First-principles data

## Be2PN3 [Cmc21], at 5 gigapascals
HSE06 hybrid DFT results
calculated band gap: 6.32 eV

## ordered Hg0.5Cd0.5Se0.25Te0.75 [Fmm2]
TASK results
calculated band gap: 0.77 eV

## YAl2N3 [Cmc21]
HSE06 hybrid DFT results
calculated band gap: 3.38 eV

## TaVN2 [Cmc21]
HSE06 hybrid DFT results
calculated band gap: 0.00 eV

## IrPS [P213]
evGW0@r2SCAN results
calculated band gap: 2.25 eV

## VSiC2 [R3m], on the lattice of MoSiC2
r2SCAN+SOC results
calculated band gap: 0.00 eV

## ordered Ba1.5Sr0.5Ag2Te3 [Cm]
DFT (PBEsol) results
calculated band gap: 1.13 eV

## BaSr2CaPt [P4/mmm]
AM05 results
calculated band gap: 0.00 eV

## ZrO2 [P42/nmc], at 20 gigapascals
DD-RSH-CAM results
calculated band gap: 6.63 eV
observed: ZrO2 (tetragonal, P42/nmc) at ambient pressure: band gap 5.8 eV

## Hf3InB [Pm-3m]
HSE06 hybrid DFT results
calculated band gap: 0.00 eV

## SrCa2Te2Se [C2/m]
optB86b-vdW results
calculated band gap: 1.62 eV

## GaAlPN [P3m1]
HISS+SOC results
remark: doubtful: so small a gap may close between the k-points
calculated band gap: 0.02 eV

## ScSbFe2O6 [R3]
HSE06 hybrid DFT results
remark: not the ground state
calculated band gap: 0.00 eV

## KCuO [I4/mmm], -1.5% equibiaxial strain in (001)
HSE06 hybrid DFT results
calculated band gap: 2.88 eV

## AsH [Ama2]
Hartree-Fock results
calculated band gap: 6.51 eV

## W2Ti2S7Se [P3m1], -1.5% biaxial strain in the (0001) plane
HSEsol results
calculated band gap: 0.00 eV